| formula | symmetry | system | theory | remark | result |
|---|---|---|---|---|---|
| Hf5S3Se5Te2 | P3m1 | neutral Se-on-S antisite (site 3 of 3), 45-atom cell | r2SCAN+D3(BJ) | - | density of electronic states g(E) within roughly 0.4 eV on either side of the Fermi level 0.197 states/eV per atom |
| monoclinic Ca₂La₂Ir | P2/m | silver at the iridium position (AgIr), 1 of 6 replaced | v2-sregTM | - | density of electronic states g(E) within roughly 0.4 eV on either side of the Fermi level 1.093 states/eV per atom |
| Zr3GeS2Se6 | P1 | - | LDA (VWN) | - | density of electronic states g(E) within roughly 0.4 eV on either side of the Fermi level 0.347 states/eV per atom |
| orthorhombic CaCu₂O₃ | Pmmn | hydrogen at the oxygen position (HO) (4-fold site), doped with 8.33% hydrogen | HSE | - | density of electronic states g(E) within roughly 0.4 eV on either side of the Fermi level 0.178 states/eV per atom |
| tetragonal Pt₃CuAl₂ | P4/mmm | - | r²SCAN | - | density of electronic states g(E) within roughly 0.4 eV on either side of the Fermi level 0.301 states/eV per atom |
| tetragonal AmOBr | P4/nmm | neutral copper interstitial (Cuᵢ), 24-atom supercell | r²SCAN | doubtful | density of electronic states g(E) within roughly 0.4 eV on either side of the Fermi level 0.680 states/eV per atom; near-EF spin polarization 100 % |
| orthorhombic Ca₂In₈Ga | Cmmm | germanium at the indium position (GeIn) (site 3 of 3), 1 of 24 replaced | GGA-PBEsol | - | density of electronic states g(E) within roughly 0.4 eV on either side of the Fermi level 0.446 states/eV per atom |
| orthorhombic HfTa₂NbC₄ | Pmm2 | titanium at the tantalum position (TiTa) (site 2 of 2), 1 of 8 replaced | r²SCAN | - | density of electronic states g(E) within roughly 0.4 eV on either side of the Fermi level 0.302 states/eV per atom |